Calculated properties

aqueous-phase addition reaction [WO4]²⁻ + C2H5NO2 → [WO3(C2H3NO2)(H2O)]²⁻, ligand, in any protonation state: acetohydroxamate; r2SCAN-D4/SMD//B3LYP-D4 with 12 explicit outer waters (remark: not checked against measurements, and ωB97M-V/SMD's mean absolute error on binding constants is 2.5 log units); log Keq at 25 °C: 0.4
the aqueous equilibrium [Pt(OH)4(H2O)2] + C2H8N2 ⇌ [Pt(C2H8N2)(OH)4] + 2 H2O, ligand, in any protonation state: ethylenediamine; ωB97M-V/SMD//B3LYP-D4 with no outer waters (remark: not checked against measurements, and ωB97M-V/SMD's mean absolute error on binding constants is 9.3 log units); log Keq at 25 °C: 29.4; standard Gibbs energy of reaction (ΔrG°) at 25 °C: -167.8 kJ/mol
aqueous complexation of [Zr(OH)2(H2O)6]²⁺ by C2H6O2 yielding [Zr(C2H5O2)(OH)(H2O)5]²⁺ + 2 H2O, ligand, in any protonation state: ethylene glycol; PBE0-D3(BJ)/SMD//B3LYP-D4 with no outer waters (remark: not checked against measurements, and ωB97M-V/SMD's mean absolute error on binding constants is 9.3 log units); log Keq at 25 °C: 3.0
aqueous-phase addition reaction [WO3(H2SiO4)(H2O)]²⁻ + H4SiO4 → [WO2(H2SiO4)(H3SiO4)(OH)(H2O)]²⁻, ligand, in any protonation state: silicate; PBE0-D3(BJ)/SMD//B3LYP-D4 with 12 explicit outer waters (remark: not checked against measurements, and ωB97M-V/SMD's mean absolute error on binding constants is 2.5 log units); log Keq at 25 °C: 3.5
aqueous ligand substitution [As(C2H4NO2)(OH)2] + C2H5NO2 → [As(C2H4NO2)2(OH)] + H2O, ligand, in any protonation state: glycinate; ωB97M-V/C-PCM//B3LYP-D4 with no outer waters (remark: not checked against measurements, and ωB97M-V/SMD's mean absolute error on binding constants is 9.3 log units); log Keq at 25 °C: -1.5
reaction of [TiO(OH)4]²⁻ with C2H6O2 in water to give [TiO(C2H4O2)(OH)2]²⁻ plus 2 H2O, ligand, in any protonation state: ethylene glycol; r2SCAN-D4/SMD//B3LYP-D4 with no outer waters (remark: not checked against measurements, and ωB97M-V/SMD's mean absolute error on binding constants is 9.3 log units); log Keq at 25 °C: 3.2
aqueous-phase addition reaction [WO4]²⁻ + C6H6O → [WO3(C6H5O)(OH)]²⁻, ligand, in any protonation state: phenolate; ωB97M-V/SMD//B3LYP-D4 with 12 explicit outer waters (remark: not checked against measurements, and ωB97M-V/SMD's mean absolute error on binding constants is 2.5 log units); log Keq at 25 °C: -3.2; standard Gibbs energy of reaction (ΔrG°) at 25 °C: 18.2 kJ/mol
the aqueous equilibrium [CrO2(OH)2] + C2H4O2 ⇌ [CrO3(C2H4O2)] + H2O, ligand, in any protonation state: acetate; ωB97M-V/SMD//B3LYP-D4 with 12 explicit outer waters (remark: not checked against measurements, and ωB97M-V/SMD's mean absolute error on binding constants is 2.5 log units; a species often fell apart among outer waters; a species may have a lower form); log Keq at 25 °C: -7.3; standard Gibbs energy of reaction (ΔrG°) at 25 °C: 41.4 kJ/mol
reaction [TaO(OH)3(H2O)2] + C6H6O3 ⇌ [Ta(C6H5O3)(OH)4] + 2 H2O in aqueous solution, ligand, in any protonation state: maltolate; ωB97M-V/SMD//B3LYP-D4 with 12 explicit outer waters (remark: not checked against measurements, and ωB97M-V/SMD's mean absolute error on binding constants is 2.5 log units); log Keq at 25 °C: 6.7; standard Gibbs energy of reaction (ΔrG°) at 25 °C: -38.1 kJ/mol
aqueous ligand substitution [Hf(OH)4(H2O)2] + C5H9NO2 → [Hf(C5H9NO2)(OH)4(H2O)] + H2O, ligand, in any protonation state: L-prolinate; ωB97M-V/C-PCM//B3LYP-D4 with no outer waters (remark: not checked against measurements, and ωB97M-V/SMD's mean absolute error on binding constants is 9.3 log units); log Keq at 25 °C: 5.1
aqueous-phase association [B(H2PO4)(OH)2] + H3PO4 ⇌ [B(H2PO4)2(OH)(H2O)], ligand, in any protonation state: phosphate; ωB97M-V/SMD//B3LYP-D4 with no outer waters (remark: not checked against measurements, and ωB97M-V/SMD's mean absolute error on binding constants is 9.3 log units); log Keq at 25 °C: -1.6; standard Gibbs energy of reaction (ΔrG°) at 25 °C: 9.4 kJ/mol
reaction [TaO(OH)3(H2O)2] + C6H9NO6 ⇌ [Ta(C6H6NO6)(OH)2(H2O)] + 3 H2O in aqueous solution, ligand, in any protonation state: nitrilotriacetate; r2SCAN-D4/SMD//B3LYP-D4 with no outer waters (remark: not checked against measurements, and ωB97M-V/SMD's mean absolute error on binding constants is 9.3 log units); log Keq at 25 °C: 15.2